DFT results

Calculations on the (101) surface of CsIF in I4/mmm (8.5 Å film) with r2SCAN yield an electron affinity of 2.45 eV.

Calculations on the (11-20) surface of Rb2KAt3 in P-3m1 (7.8 Å film) with BEEF-vdW yield an electron affinity of 2.71 eV.

With HSE12, we obtain for a sheet of Sc2CF2 in R-3m (3 layers) an electron affinity of 3.31 eV.

Calculations on the HgZn2SSe2(100) surface in I-4m2 (4.0 Å film) with HSE06 yield an electron affinity of 3.32 eV.

Calculations on the (11-20) surface plane of magnesium cadmium zinc telluride MgCdZn2Te4 in P3m1 (6.6 Å film) with r2SCAN yield an electron affinity of 3.26 eV.

Calculations on the (100) surface of Cs2NbSeCl5 in I4mm (3.6 Å film) with PBEsol yield an electron affinity of 4.29 eV.

With HSE06, we obtain for the CdHg2S2Se(010) surface in Cmc21 (7.3 Å film) an electron affinity of 4.37 eV.

With WC, we obtain for a sheet of ordered GaTe0.5S0.5 an electron affinity of 4.29 eV.

With HISS, we obtain for the Zr2TiGeO8(010) surface in Imm2 (9.9 Å film) an electron affinity of 4.63 eV.

Calculations on the IrAsTe(010) surface in P21/c (12.3 Å film) with HISS+SOC yield an electron affinity of 4.53 eV.

With r2SCAN, we obtain for the Pb3SSeTe(100) surface in C2/m (13.0 Å film) an electron affinity of 3.63 eV.

With HISS, we obtain for the ZnSnPSb(010) surface in Cc (4.2 Å film) an electron affinity of 4.17 eV.